{"compound": "clean nickel (111) surface", "system": "ordered monolayer of the alkyne C10H18 (R-C≡CH → RCC* + ½ H2, R = octyl), 3.85 molecules per nm², 1 per cell", "method": "BEEF-vdW on rev-vdW-DF2 geometries", "remark": "this kind of calculation missed its lab check; such changes were mostly too negative", "change in work function on coating [eV]": -1.26}